LAK on r2SCAN geometries predicts that a Zn atom (bonded to 5 O at 1.92 to 2.49 Å) in amorphous form of InGaZnO₄ (no defects, quench #3) (remark: such values missed their lab check; a learned potential made the glass) has a ⁶⁷Zn C_Q of -14.2 MHz.